Ca diffusion along the coincident-site Rh(111)/Al₂O₃(0001) heterointerface (Al-terminated α-Al₂O₃) (commensurate 3:1 interface supercell, rotated 30°, Al₂O₃ strained -2.2%/-2.2%) was studied in DFT-r2SCAN (remark: this method missed its lab check; an idealized interface; the cell's two interfaces act on each other across the thin layer), where its migration energy of the Ca–vacancy pair on Rh sites along [-101] equals 2.32 eV and its migration energy of the Ca–vacancy pair on Rh sites along [1-21] equals 2.32 eV.